Simulation summary

## MgCo2Si (space group Fm-3m)
PBEsol+SOC results
DOS near EF (about ±0.2 eV): 0.536 states/eV per atom